Compound  Space group  Case  experimental value  Theory  Remark  Result
MgCdZnO3  P-3m1  -  -  HSE06  -  calculated Eg 2.68 eV
Eu2Au4ZnGaIn2  C222  -  -  HSE06  -  total magnetic moment per atom 1.43 μ_B/atom
CoPb2  I4/mcm  -  -  vdW-DF3-opt1  -  density of states N(E) averaged over approximately EF ± 0.2 eV 0.810 states/eV per atom
Sn3Pb2Si3  P3m1  biaxial ε∥ = -0.5%, (10-10) plane  -  PBEsol+D3(BJ)  -  calculated Eg 0.00 eV
W2IrPt  Pmm2  -  -  PBEsol  -  ν_VRH 0.261; polycrystalline longitudinal sound velocity 5.375 km s⁻¹; polycrystalline shear wave velocity 3.055 km s⁻¹; elastic Debye temperature θD 411.4 K
pyrochlore lutetium stannate  -  -  -  DD-RSH-CAM  -  calculated Eg^dir 5.774 eV
Sr2IrRuFe2Sn4  C222  -  -  HSE06  doubtful  formation energy from the elements -0.26 eV atom⁻¹
Cs4KF5  I4  -  -  PBEsol  doubtful  hole eff. mass (directional harmonic avg.) 1.906 mₑ
Ca2Al3GaTe8  Pm  -  -  PBEsol  -  hole eff. mass (directional harmonic avg.) 0.427 mₑ; GH 16.88 GPa; aggregate Young's modulus Y (VRH) 42.58 GPa; highest Γ-point phonon frequency of the simulation cell 347.7 cm⁻¹; excess enthalpy over a mechanical mixture of Cccm CaAl2Te4 and Cccm CaGa2Te4 0.402 meV atom⁻¹; ν_VRH 0.262
InAl5  P4/mmm  -  -  LAK  -  density of states N(E) averaged over approximately EF ± 0.2 eV 0.390 states/eV per atom
HfZrAg10  I4/mmm  -  -  PET-OMAD-S (machine-learned potential)  -  polycrystalline shear wave velocity 1.853 km s⁻¹; elastic Debye temperature θD 239.4 K
CdHg4Se3Te2  Imm2  -  -  r2SCAN  -  V/N 31.8 Å3/atom
PbTiO3  P21/m  -  PbTiO3 (tetragonal perovskite, P4mm): density 7.97 g/cm³  r2SCAN  -  unit-cell parameter a 6.201 Å; b 3.842 Å; unit-cell parameter c 6.678 Å; mass per unit volume 6.590 g/cm³; average nearest-neighbor distance 1.915 Å; conventional-cell β 106.2 °
YNbP2  R-3m  -  -  rMS-RPBEl  -  calculated Eg 0.00 eV
K3MgCuBiO6  C2  -  -  r2SCAN+rVV10  -  largest local spin magnetic moment μ_spin 0.672 μ_B
TiZnB  P-3m1  -  -  HISS  -  calculated Eg 0.00 eV